Simulation summary

compound  space group  system  theory  E_surf [J/m²]
AlAsO4 (aluminum arsenate)  Cmmm  (010) surface plane  DFT-r2SCAN  0.68
MoNCl  R3m  (10-11) surface plane  r2SCAN+rVV10  0.22